Calculated properties

At the DD-r2SCAN level, Bi on Si's site in beta-Si3N4 (P63/m) (net spin 1 μB at charge 0 and 0 μB at charge -1, in a metastable form at charge -1) (remark: one charge is never the lowest (negative U); such values missed their lab check) shows a Franck–Condon relaxation energy in charge state 0 after a vertical transition from charge state -1 of 0.95 eV, a S (q = 0, from the q = -1 geometry) of 40, an effective phonon energy ħΩ in charge state 0, along the 0/-1 configuration coordinate of 19 meV, a Franck–Condon relaxation energy in charge state -1 after a vertical transition from charge state 0 of 0.90 eV, a S (q = -1, from the q = 0 geometry) of 32 and an effective phonon energy ħΩ in charge state -1, along the 0/-1 configuration coordinate of 23 meV.

According to DD-r2SCAN, the Au interstitial (Au_i) in α-quartz silica (P3221) (μ_tot(q = +1) = 0 μB, μ_tot(q = 0) = 1 μB) (remark: one charge is never the lowest (negative U); such values missed their lab check) has a Franck–Condon relaxation energy in charge state +1 after a vertical transition from charge state 0 of 1.78 eV, a S (q = +1, from the q = 0 geometry) of 85, an effective phonon energy ħΩ in charge state +1, along the +1/0 configuration coordinate of 18 meV, a Franck–Condon relaxation energy in charge state 0 after a vertical transition from charge state +1 of 2.10 eV, a S (q = 0, from the q = +1 geometry) of 120 and an effective phonon energy ħΩ in charge state 0, along the +1/0 configuration coordinate of 15 meV.